amorphous InGaZnO4, O atom (bonded to 2 In and 1 Zn; 3.35 Å from the defect) at an O vacancy holding one H (charge -1; as H on metal; the missing O was bonded to 2 In and 2 Zn; nearest metals Zn at 1.8 Å, Zn at 2.0 Å, In at 2.1 Å, In at 2.6 Å and Zn at 3.8 Å)
functional: r²SCAN
remark: not checked against measurements; a learned potential made the glass; it may ionize in a larger cell; metals trap two of the electrons, and in HSE06 such forms are almost never as stable as charge +1; without the cell's charged background, about 0.2 eV higher per unit of positive charge; with the core hole its sign may differ
initial-state oxygen 1s core-electron binding energy minus its mean value in the film without defects: -0.26 eV
ΔEB(O 1s, initial state) with respect to the same site in the defect-free cell: 0.25 eV

alpha-Al2O3 (R-3c), interstitial Ag, net spin 1 μB at charge 0 and 0 μB at charge -1, in a metastable form at charge 0
functional: DD-r2SCAN + one-dimensional multiphonon theory with HSE06 coupling
remark: one charge is never the lowest (negative U); such values missed their lab check badly, and real capture can be far faster
direct multiphonon-emission cross section for conduction-band electron capture at 300 K, q = 0: 9.6e-15 cm²